DFT results

Crystal & Symmetry & Theory & Result \\
\hline
ScHfZnAl & F-43m & DFT (r2SCAN) & states at the Fermi level per eV per atom of its element (Sc 3d) 0.64; states at the Fermi level per eV per atom of its element (Hf 5d) 0.87; states at the Fermi level per eV per atom of its element (Zn 3d) 0.010; states at the Fermi level per eV per atom of its element (Al 3p) 0.10 \\
La$_2$Pd$_4$Si$_3$Sn & P-4m2 & DFT (r2SCAN) & states at the Fermi level per eV per atom of its element (La 5d) 0.82; states at the Fermi level per eV per atom of its element (La 4f) 0.096; states at the Fermi level per eV per atom of its element (Pd 4d) 0.30; states at the Fermi level per eV per atom of its element (Sn 5s) 0.078; states at the Fermi level per eV per atom of its element (Sn 5p) 0.33; states at the Fermi level per eV per atom of its element (Si 3p) 0.54 \\